Simulation summary

NbMo2, thin film exposing the (10-10) face, approx. thickness: 12 Å, orientation: {211} (parent cubic basis), substitution: Re for outermost Mo by DFT-r2SCAN -> work function 4.43 eV
HfSi(10-10) [P6_3/mmc, no. 194], 13.0 Å thick layer by DFT-PBE -> work function 4.48 eV